DFT results

## zinc-blende SiGe in F-43m, vacancy of Ge next to interstitial F, an ordered alloy, charge -1, spin 1, about Cs symmetry, nucleus: Si with 4 Ge at 2.39 to 2.40 Å, 2.39 Å from the atom with the most spin, mean of 2 alike
DFT-HSE06 results
remark: the isotropic part lacks core polarization
principal ²⁹Si hyperfine value (smallest in size): -3.54 MHz
principal ²⁹Si hyperfine value (middle in size): -4.53 MHz
principal ²⁹Si hyperfine value (largest in size): -8.58 MHz

## α-quartz SiO<sub>2</sub> in P3<sub>2</sub>21, trigonal, P<sub>Si</sub>–O<sub>i</sub>, charge 0, spin 1/2, about C2 symmetry, nucleus: Si with 4 O at 1.61 to 1.62 Å, 3.2 Å from the atom with the most spin, mean of 2 alike
DFT-HSE06 results
remark: the isotropic part lacks core polarization
principal ²⁹Si hyperfine value (smallest in size): 3.88 MHz
principal ²⁹Si hyperfine value (middle in size): 4.94 MHz
principal ²⁹Si hyperfine value (largest in size): 5.53 MHz

## diamond cubic Si, Au<sub>Si</sub>–H<sub>i</sub>, charge 0, spin 1, about Cs symmetry, nucleus: Si with 4 Si at 2.35 to 2.36 Å, 3.77 Å from the atom with the most spin, mean of 2 alike
DFT-HSE06 results
remark: the ground state is unsure; the isotropic part lacks core polarization
principal ²⁹Si hyperfine value (smallest in size): -7.25 MHz
principal ²⁹Si hyperfine value (middle in size): -7.63 MHz
principal ²⁹Si hyperfine value (largest in size): -14.2 MHz

## 4H-SiC, N<sub>C</sub>–F<sub>i</sub>, 4H polytype, charge +1, spin 1/2, on the quasi-cubic site of C, about Cs symmetry, nucleus: Si with 1 N at 1.79 Å and 3 C at 1.86 to 1.88 Å, 1.79 Å from the atom with the most spin, mean of 2 alike
DFT-HSE06 results
remark: this charge is never the stable one; the isotropic part lacks core polarization
principal ²⁹Si hyperfine value (smallest in size): 9.77 MHz
principal ²⁹Si hyperfine value (middle in size): 11.8 MHz
principal ²⁹Si hyperfine value (largest in size): 13.5 MHz

## Si2N2O in Cmc21, vacancy of O next to a vacancy of O, charge +1, spin 1/2, about Cs symmetry, nucleus: Si with 1 O at 1.63 Å and 3 N at 1.72 to 1.75 Å, 2.99 Å from the atom with the most spin, mean of 2 alike
DFT-HSE06 results
remark: this charge is never the stable one; the isotropic part lacks core polarization
principal ²⁹Si hyperfine value (smallest in size): -6.53 MHz
principal ²⁹Si hyperfine value (middle in size): -6.79 MHz
principal ²⁹Si hyperfine value (largest in size): -9.36 MHz

## beta-Si3N4 in P63/m, C on N's site next to C on Si's site, charge +2, spin 1/2, on the N site with 3 Si at a mean 1.73 Å, about Cs symmetry, nucleus: Si with 4 N at 1.71 to 1.80 Å, 4.1 Å from the atom with the most spin, mean of 2 alike
DFT-HSE06 results
remark: the isotropic part lacks core polarization
principal ²⁹Si hyperfine value (smallest in size): -9.08 MHz
principal ²⁹Si hyperfine value (middle in size): -9.18 MHz
principal ²⁹Si hyperfine value (largest in size): -13.0 MHz

## HfSiO<sub>4</sub> in I4<sub>1</sub>/amd, tetragonal, v<sub>O</sub>–v<sub>Si</sub>, charge -1, spin 1/2, about C1 symmetry, nucleus: Si with 4 O at 1.62 to 1.63 Å, 5.46 Å from the atom with the most spin
DFT-HSE06 results
remark: this charge is never the stable one; the isotropic part lacks core polarization
principal ²⁹Si hyperfine value (smallest in size): -0.46 MHz
principal ²⁹Si hyperfine value (middle in size): -0.50 MHz
principal ²⁹Si hyperfine value (largest in size): -1.04 MHz